{"compound": "BaFe2OS2", "space_group": "Pmmn", "method": "DFT-r2SCAN", "net magnetic moment [μB/atom]": 0.00}
{"compound": "Zr4CoNiP2", "space_group": "Pm", "method": "DFT-r2SCAN", "net magnetic moment [μB/atom]": 0.00}
{"compound": "RaCrS3", "space_group": "P63/mmc", "method": "DFT-r2SCAN", "net magnetic moment [μB/atom]": 0.00}
{"compound": "Sc6FeGe2", "space_group": "P-62m", "method": "DFT-r2SCAN", "net magnetic moment [μB/atom]": 0.11}
{"compound": "V4Mo2Al3", "space_group": "C2/m", "method": "DFT-r2SCAN", "net magnetic moment [μB/atom]": 0.00}
{"compound": "La5GaAl2", "space_group": "I4/mcm", "method": "DFT-r2SCAN", "net magnetic moment [μB/atom]": 0.01}
{"compound": "Ba2RhNpS6", "space_group": "C2/m", "method": "DFT-r2SCAN", "net magnetic moment [μB/atom]": 0.20}
{"compound": "Sc6InGa", "space_group": "P4/mmm", "method": "DFT-r2SCAN", "net magnetic moment [μB/atom]": 0.48}